First-principles data

| crystal | case | theory | remark | total number of gauche linkages in the tails [per cell] | average number of bonds formed with the substrate [per molecule] | mean bonding distance between oxygen in the molecule and tin in the surface [Å] |
|---|---|---|---|---|---|---|
| clean rutile SnO$_2$(110) | ordered monolayer of the carboxylic acid C12H25NO2 (R-COOH → RCOO* + H*, R = 11-aminoundecyl, H* on a surface anion), molecules packed at 2.33 per nm², 1 to a cell | rev-vdW-DF2 | sensitive to the slab's thickness | 0 | 2 | 2.17 |